Simulation summary

ZnIn2SnO6 (R3) by Boltzmann equation in r2SCAN → fraction of the phonon thermal conductivity carried by interband tunneling at room temperature (r2SCAN BTE) 4.27 %, ratio of maximum to minimum directional lattice thermal conductivity at room temperature from the Boltzmann transport equation with the r2SCAN functional 1.06, smallest eigenvalue of the κL tensor at room temperature (r2SCAN-BTE) 6.73 W m⁻¹ K⁻¹, mean phonon Γ/ω at room temperature (r2SCAN BTE) 2.08 %, directionally averaged lattice contribution to the thermal conductivity at room temperature (DFT, r2SCAN) 7 W m⁻¹ K⁻¹
Ag₂CdGeTe₄ (I4̄, no. 82) by Boltzmann equation in r2SCAN+rVV10 → fraction of the phonon thermal conductivity carried by interband tunneling at room temperature (r2SCAN BTE) 11.91 %, ratio of maximum to minimum directional lattice thermal conductivity at room temperature from the Boltzmann transport equation with the r2SCAN functional 1.08, smallest eigenvalue of the κL tensor at room temperature (r2SCAN-BTE) 0.78 W m⁻¹ K⁻¹, mean phonon Γ/ω at room temperature (r2SCAN BTE) 5.36 %, mean κ_lat at room temperature obtained by solving the phonon Boltzmann equation with r2SCAN force constants 0.82 W m⁻¹ K⁻¹, mean phonon thermal conductivity κph at room temperature and 20 nm grain size calculated using r2SCAN with van der Waals corrections 0.435 W m⁻¹ K⁻¹
Sr₂La₂O₅ (Cmce, no. 64) by Boltzmann equation in r2SCAN → fraction of the phonon thermal conductivity carried by interband tunneling at room temperature (r2SCAN BTE) 25.07 %, ratio of maximum to minimum directional lattice thermal conductivity at room temperature from the Boltzmann transport equation with the r2SCAN functional 1.22, smallest eigenvalue of the κL tensor at room temperature (r2SCAN-BTE) 1.88 W m⁻¹ K⁻¹, mode-averaged phonon linewidth normalized by frequency at room temperature with the r2SCAN meta-GGA 4.7 %, mean κ_lat at room temperature obtained by solving the phonon Boltzmann equation with r2SCAN force constants 2.15 W m⁻¹ K⁻¹
kesterite Ag₂ZnSnTe₄ by Boltzmann equation in r2SCAN → fraction of the phonon thermal conductivity carried by interband tunneling at room temperature (r2SCAN BTE) 4.69 %, ratio of maximum to minimum directional lattice thermal conductivity at room temperature from the Boltzmann transport equation with the r2SCAN functional 1.04, smallest eigenvalue of the κL tensor at room temperature (r2SCAN-BTE) 1.66 W m⁻¹ K⁻¹, mean phonon Γ/ω at room temperature (r2SCAN BTE) 3.91 %, mean κ_lat at room temperature obtained by solving the phonon Boltzmann equation with r2SCAN force constants 1.70 W m⁻¹ K⁻¹, average lattice thermal conductivity at room temperature for a grain size of 20 nm (r2SCAN) 0.551 W m⁻¹ K⁻¹
ZnInON (Pca2₁, no. 29) by Boltzmann equation in r2SCAN+rVV10 → fraction of the phonon thermal conductivity carried by interband tunneling at room temperature (r2SCAN BTE) 0.92 %, ratio of maximum to minimum directional lattice thermal conductivity at room temperature from the Boltzmann transport equation with the r2SCAN functional 1.23, smallest eigenvalue of the κL tensor at room temperature (r2SCAN-BTE) 23.90 W m⁻¹ K⁻¹, mean phonon Γ/ω at room temperature (r2SCAN BTE) 0.69 %, mean κ_lat at room temperature obtained by solving the phonon Boltzmann equation with r2SCAN force constants 26.09 W m⁻¹ K⁻¹
ordered Sn₀.₅Ge₀.₅Te (Pm, no. 6) by Boltzmann equation in r2SCAN+rVV10 → fraction of the phonon thermal conductivity carried by interband tunneling at room temperature (r2SCAN BTE) 3.65 %, ratio of maximum to minimum directional lattice thermal conductivity at room temperature from the Boltzmann transport equation with the r2SCAN functional 1.41, smallest eigenvalue of the κL tensor at room temperature (r2SCAN-BTE) 2.08 W m⁻¹ K⁻¹, mean phonon Γ/ω at room temperature (r2SCAN BTE) 2.44 %, mean κ_lat at room temperature obtained by solving the phonon Boltzmann equation with r2SCAN force constants 2.44 W m⁻¹ K⁻¹
double perovskite La₂MgGeO₆ by Boltzmann equation in r2SCAN → fraction of the phonon thermal conductivity carried by interband tunneling at room temperature (r2SCAN BTE) 12.06 %, ratio of maximum to minimum directional lattice thermal conductivity at room temperature from the Boltzmann transport equation with the r2SCAN functional 1.38, smallest eigenvalue of the κL tensor at room temperature (r2SCAN-BTE) 2.82 W m⁻¹ K⁻¹, mode-averaged phonon linewidth normalized by frequency at room temperature with the r2SCAN meta-GGA 2.9 %, mean κ_lat at room temperature obtained by solving the phonon Boltzmann equation with r2SCAN force constants 3.18 W m⁻¹ K⁻¹
KSrP (Pnma, no. 62) by Boltzmann equation in r2SCAN → fraction of the phonon thermal conductivity carried by interband tunneling at room temperature (r2SCAN BTE) 8.00 %, ratio of maximum to minimum directional lattice thermal conductivity at room temperature from the Boltzmann transport equation with the r2SCAN functional 1.41, smallest eigenvalue of the κL tensor at room temperature (r2SCAN-BTE) 1.50 W m⁻¹ K⁻¹, mean phonon Γ/ω at room temperature (r2SCAN BTE) 2.00 %, mean κ_lat at room temperature obtained by solving the phonon Boltzmann equation with r2SCAN force constants 1.90 W m⁻¹ K⁻¹, average lattice thermal conductivity at room temperature for a grain size of 20 nm (r2SCAN) 1.09 W m⁻¹ K⁻¹
Cd₄Ge₂O₇(O₃) (Imm2, no. 44) by Boltzmann equation in r2SCAN → fraction of the phonon thermal conductivity carried by interband tunneling at room temperature (r2SCAN BTE) 25.66 %, maximum-to-minimum directional phonon thermal conductivity ratio at room temperature from the r²SCAN functional 1.18, lattice thermal conductivity along the least conductive direction at room temperature (r2SCAN) 1.03 W m⁻¹ K⁻¹, mode-averaged phonon linewidth normalized by frequency at room temperature with the r2SCAN meta-GGA 7.3 %, mean κ_lat at room temperature obtained by solving the phonon Boltzmann equation with r2SCAN force constants 1.10 W m⁻¹ K⁻¹
wolframite-type ScNbO4 (P2/c) by Boltzmann equation in r2SCAN → fraction of the phonon thermal conductivity carried by interband tunneling at room temperature (r2SCAN BTE) 6.04 %, ratio of maximum to minimum directional lattice thermal conductivity at room temperature from the Boltzmann transport equation with the r2SCAN functional 1.83, lattice thermal conductivity along the least conductive direction at room temperature (r2SCAN) 5.71 W m⁻¹ K⁻¹, mean phonon Γ/ω at room temperature (r2SCAN BTE) 1.87 %, mean κ_lat at room temperature obtained by solving the phonon Boltzmann equation with r2SCAN force constants 8.33 W m⁻¹ K⁻¹
ordered MgSe₀.₅S₀.₅ (R3m, no. 160) by Boltzmann equation in r2SCAN → fraction of the phonon thermal conductivity carried by interband tunneling at room temperature (r2SCAN BTE) 0.42 %, ratio of maximum to minimum directional lattice thermal conductivity at room temperature from the Boltzmann transport equation with the r2SCAN functional 1.49, smallest eigenvalue of the κL tensor at room temperature (r2SCAN-BTE) 15.02 W m⁻¹ K⁻¹, mean phonon Γ/ω at room temperature (r2SCAN BTE) 0.70 %, directionally averaged lattice contribution to the thermal conductivity at room temperature (DFT, r2SCAN) 19.9 W m⁻¹ K⁻¹
ordered Cd₀.₂₅Zn₀.₇₅Te (P4̄3m, no. 215) by Boltzmann equation in r2SCAN+rVV10 → fraction of the phonon thermal conductivity carried by interband tunneling at room temperature (r2SCAN BTE) 1.53 %, ratio of maximum to minimum directional lattice thermal conductivity at room temperature from the Boltzmann transport equation with the r2SCAN functional 1.00, smallest eigenvalue of the κL tensor at room temperature (r2SCAN-BTE) 7.75 W m⁻¹ K⁻¹, mean phonon Γ/ω at room temperature (r2SCAN BTE) 1.19 %, mean κ_lat at room temperature obtained by solving the phonon Boltzmann equation with r2SCAN force constants 7.75 W m⁻¹ K⁻¹
Mg₃MoN₄ (Pmn2₁, no. 31) by Boltzmann equation in r2SCAN → fraction of the phonon thermal conductivity carried by interband tunneling at room temperature (r2SCAN BTE) 1.00 %, ratio of maximum to minimum directional lattice thermal conductivity at room temperature from the Boltzmann transport equation with the r2SCAN functional 1.27, smallest eigenvalue of the κL tensor at room temperature (r2SCAN-BTE) 34.03 W m⁻¹ K⁻¹, mean phonon Γ/ω at room temperature (r2SCAN BTE) 0.70 %, mean κ_lat at room temperature obtained by solving the phonon Boltzmann equation with r2SCAN force constants 39.49 W m⁻¹ K⁻¹, average lattice thermal conductivity at room temperature for a grain size of 20 nm (r2SCAN) 8.53 W m⁻¹ K⁻¹
orthorhombic MgGeN2 (Pna21) by Boltzmann equation in r2SCAN → fraction of the phonon thermal conductivity carried by interband tunneling at room temperature (r2SCAN BTE) 0.40 %, ratio of maximum to minimum directional lattice thermal conductivity at room temperature from the Boltzmann transport equation with the r2SCAN functional 1.08, smallest eigenvalue of the κL tensor at room temperature (r2SCAN-BTE) 62.58 W m⁻¹ K⁻¹, mean phonon Γ/ω at room temperature (r2SCAN BTE) 0.41 %, mean κ_lat at room temperature obtained by solving the phonon Boltzmann equation with r2SCAN force constants 65.40 W m⁻¹ K⁻¹
ScNb₃O₉ (P2₁/m, no. 11) by Boltzmann equation in r2SCAN → fraction of the phonon thermal conductivity carried by interband tunneling at room temperature (r2SCAN BTE) 11.61 %, maximum-to-minimum directional phonon thermal conductivity ratio at room temperature from the r²SCAN functional 1.33, lattice thermal conductivity along the least conductive direction at room temperature (r2SCAN) 3.30 W m⁻¹ K⁻¹, mode-averaged phonon linewidth normalized by frequency at room temperature with the r2SCAN meta-GGA 2.2 %, mean κ_lat at room temperature obtained by solving the phonon Boltzmann equation with r2SCAN force constants 3.81 W m⁻¹ K⁻¹
ordered SnTe₀.₂₅Se₀.₇₅ (Pm, no. 6) by Boltzmann equation in r2SCAN+rVV10 → fraction of the phonon thermal conductivity carried by interband tunneling at room temperature (r2SCAN BTE) 6.21 %, ratio of maximum to minimum directional lattice thermal conductivity at room temperature from the Boltzmann transport equation with the r2SCAN functional 3.86, minimum over directions of the lattice thermal conductivity (LTC) at room temperature using r²SCAN with a dispersion correction 0.578 W m⁻¹ K⁻¹, r2SCAN+vdW average phonon linewidth-to-frequency ratio at room temperature 2.0 %, mean κ_lat at room temperature obtained by solving the phonon Boltzmann equation with r2SCAN force constants 1.27 W m⁻¹ K⁻¹
ZrSn₂O₆ (P4₂/mnm, no. 136) by Boltzmann equation in r2SCAN → fraction of the phonon thermal conductivity carried by interband tunneling at room temperature (r2SCAN BTE) 2.15 %, ratio of maximum to minimum directional lattice thermal conductivity at room temperature from the Boltzmann transport equation with the r2SCAN functional 1.31, lattice thermal conductivity along the least conductive direction at room temperature (r2SCAN) 22.7 W m⁻¹ K⁻¹, mean phonon Γ/ω at room temperature (r2SCAN BTE) 1.14 %, mean κ_lat at room temperature obtained by solving the phonon Boltzmann equation with r2SCAN force constants 25.07 W m⁻¹ K⁻¹
molybdenite (MoS₂) (P6₃/mmc, no. 194) by Boltzmann equation in r2SCAN+rVV10 → fraction of the phonon thermal conductivity carried by interband tunneling at room temperature (r2SCAN BTE) 0.06 %, ratio of maximum to minimum directional lattice thermal conductivity at room temperature from the Boltzmann transport equation with the r2SCAN functional 23.00, smallest eigenvalue of the κL tensor at room temperature (r2SCAN-BTE) 4.33 W m⁻¹ K⁻¹, mean phonon Γ/ω at room temperature (r2SCAN BTE) 0.19 %, mean κ_lat at room temperature obtained by solving the phonon Boltzmann equation with r2SCAN force constants 67.82 W m⁻¹ K⁻¹, mean phonon thermal conductivity κph at room temperature and 20 nm grain size calculated using r2SCAN with van der Waals corrections 9.82 W m⁻¹ K⁻¹; vs experiment: thermal conductivity 50 W/(m K) (multilayer, approximate)
ordered Ga₀.₅Al₀.₅Sb (R3m, no. 160) by Boltzmann equation in r2SCAN → fraction of the phonon thermal conductivity carried by interband tunneling at room temperature (r2SCAN BTE) 0.12 %, ratio of maximum to minimum directional lattice thermal conductivity at room temperature from the Boltzmann transport equation with the r2SCAN functional 1.09, smallest eigenvalue of the κL tensor at room temperature (r2SCAN-BTE) 38.74 W m⁻¹ K⁻¹, mean phonon Γ/ω at room temperature (r2SCAN BTE) 0.38 %, mean κ_lat at room temperature obtained by solving the phonon Boltzmann equation with r2SCAN force constants 41.06 W m⁻¹ K⁻¹
Ca₄Bi₂O₉ (P3̄c1, no. 165) by Boltzmann equation in r2SCAN → fraction of the phonon thermal conductivity carried by interband tunneling at room temperature (r2SCAN BTE) 6.85 %, ratio of maximum to minimum directional lattice thermal conductivity at room temperature from the Boltzmann transport equation with the r2SCAN functional 1.17, lattice thermal conductivity along the least conductive direction at room temperature (r2SCAN) 5.20 W m⁻¹ K⁻¹, mean phonon Γ/ω at room temperature (r2SCAN BTE) 1.82 %, mean κ_lat at room temperature obtained by solving the phonon Boltzmann equation with r2SCAN force constants 5.77 W m⁻¹ K⁻¹
Ag₂In₂SeS₃ (C2, no. 5) by Boltzmann equation in r2SCAN+rVV10 → fraction of the phonon thermal conductivity carried by interband tunneling at room temperature (r2SCAN BTE) 22.00 %, ratio of maximum to minimum directional lattice thermal conductivity at room temperature from the Boltzmann transport equation with the r2SCAN functional 1.40, smallest eigenvalue of the κL tensor at room temperature (r2SCAN-BTE) 0.45 W m⁻¹ K⁻¹, mean phonon Γ/ω at room temperature (r2SCAN BTE) 4.80 %, mean κ_lat at room temperature obtained by solving the phonon Boltzmann equation with r2SCAN force constants 0.53 W m⁻¹ K⁻¹
YF3 (P-3c1) by Boltzmann equation in r2SCAN → fraction of the phonon thermal conductivity carried by interband tunneling at room temperature (r2SCAN BTE) 43.07 %, maximum-to-minimum directional phonon thermal conductivity ratio at room temperature from the r²SCAN functional 1, lattice thermal conductivity along the least conductive direction at room temperature (r2SCAN) 2.03 W m⁻¹ K⁻¹, mode-averaged phonon linewidth normalized by frequency at room temperature with the r2SCAN meta-GGA 6.5 %, mean κ_lat at room temperature obtained by solving the phonon Boltzmann equation with r2SCAN force constants 2.03 W m⁻¹ K⁻¹
ordered Sn₀.₂₅Si₀.₇₅Te (R3m, no. 160) by Boltzmann equation in r2SCAN+rVV10 → fraction of the phonon thermal conductivity carried by interband tunneling at room temperature (r2SCAN BTE) 8.67 %, r2SCAN+rVV10 anisotropy ratio (max/min) of the lattice thermal conductivity at room temperature 1.16, minimum over directions of the lattice thermal conductivity (LTC) at room temperature using r²SCAN with a dispersion correction 2.08 W m⁻¹ K⁻¹, r2SCAN+vdW average phonon linewidth-to-frequency ratio at room temperature 3.5 %, mean κ_lat at room temperature obtained by solving the phonon Boltzmann equation with r2SCAN force constants 2.30 W m⁻¹ K⁻¹
CoPt3O6 (Cmmm) by Boltzmann equation in r2SCAN → fraction of the phonon thermal conductivity carried by interband tunneling at room temperature (r2SCAN BTE) 0.73 %, mean phonon Γ/ω at room temperature (r2SCAN BTE) 1.05 %